Computed values

HSE06 on r2SCAN geometries gives an O atom (bonded to 2 In, 1 Ga and 1 Zn at 1.81 to 2.41 Å) in amorphous InGaZnO4 of low density (4.75 g/cm³) (defect-free, quenched sample 8) (remark: such values missed their lab check; a learned potential made the glass) a ¹⁷O quadrupole coupling constant (C_Q) of -3.58 MHz.

r2SCAN on r2SCAN+rVV10 geometries predicts that a free-standing (110) film of 4 cation layers cut from rutile (P42/mnm) GeO2 (2×1 cell, with 4 H2O taken up on each face per 36 Å² cell) (remark: the same calculation in r2SCAN+rVV10 missed its lab check) has a surface formation energy (mean of both faces, relative to the crystal and free H2O at 0 K) of -0.71 J m⁻² and an integral adsorption energy per H₂O, starting from the uncovered film (negative for exothermic uptake) of -1.046 eV.